Calculated properties

[r²SCAN] interstitial C solute at the Σ5 symmetric tilt grain boundary with boundary plane (210) and tilt axis [001] in L1_2-structured Al3Sc, segregant areal density 0.89 nm^-2: minimum C-Al distance = 2.03 Å, minimum C-Sc distance = 2.24 Å, dilation normal to the GB plane relative to the clean GB = 0.03 Å